The reaction O-H* + GeCl4 + NH3 → O-GeCl3* + NH3·HCl (first ligand exchange) on α-cristobalite SiO₂(101) slab with 4.9 single Si–OH groups per square nanometer of surface (periodic cell with a 1.63 nm² cross section) was studied in HSE06-D3(BJ)//r²SCAN+rVV10 with a ωB97M-V cluster correction (remark: r2SCAN+rVV10 missed its lab check on barriers), where its barrier height ΔE‡ referenced to the adsorbed reactant state equals 0.19 eV, its barrier height measured from the separated reactants equals -1.01 eV and its reverse activation energy relative to the adsorbed products equals 0.78 eV.

Within HSE06-D3(BJ)//r²SCAN+rVV10, the etch step (*N)3SiF + HF(g) + HF(g) → (*N)2SiF2 + *NH + HF(g) (HF breaking the Si-N back bond, with a second HF as the proton's relay) on amorphous Si₃N₄ with surface concentrations [F] = 4.3 nm⁻² and [NH] = 4.3 nm⁻² (fourfold-coordinated Si, initially 1.58 Å from F and 1.73/1.77/1.80 Å from its N neighbors, 1.80 Å bond dissociates, 1.16 nm² simulation cell) (remark: r2SCAN+rVV10 missed its lab check on barriers; a lower path may exist; its edge-sharing tetrahedra may be unusually reactive; one patch of a glass that a learned potential made; one site of one small amorphous model; the surface is metastable, as it has a lower form) is found to have a ΔE‡ relative to the adsorbed reactants of 1.54 eV, an energy of the transition state with respect to the infinitely separated reactants of 0.47 eV and a reverse activation energy relative to the adsorbed products of 3.01 eV.

Within HSE06-D3(BJ)//r²SCAN+rVV10, the ligand transfer F* + Zn(CH3)2 → CH3* + ZnF(CH3), which hands CH3 to a top Al atom (originally bonded to 2 O and 2 F) on (0001) surface of fluorinated α-Al₂O₃, 10.2 F atoms/nm² (lateral cell area of 1.37 nm²) (remark: r2SCAN+rVV10 missed its lab check on barriers; the starting site has a lower form) is found to have an intrinsic barrier from the adsorbed state of 0.10 eV, an E_TS − E_separated reactants of -0.57 eV and a reverse activation energy from the adsorbed products of 0.04 eV.

The reaction S-H* + SiH3(NiPr2) → S-SiH3* + HNiPr2 (first ligand exchange) on Ge(100) (2×1) dimer surface, one SH and one H per dimer, SH on the same-side atom of successive dimers (1.28 nm² slab cell) was studied in ωB97M-V//r²SCAN+rVV10 (remark: r2SCAN+rVV10 missed its lab check on barriers), where its forward reaction barrier from the adsorbed state equals 0.51 eV, its E_TS − E(separated reactants) equals -0.13 eV, its reverse activation energy from the adsorbed products equals 0.94 eV and its overall energy barrier including desorption (largest rise from any state to a later one) equals 0.53 eV.